Task: estimate the r2SCAN with broken-symmetry determinants result for NV⁻ in diamond (ε = (+1.5, −0.5, 0)%, [¹³C] = 1.45%).
Answer: zero-spin state above the triplet 0.27 eV

Task: estimate the r2SCAN with broken-symmetry determinants result for ClV⁺ in 3C-SiC at (+0.5, −0.5, +0.5)% strain.
Answer: zero-spin state above the triplet 0.17 eV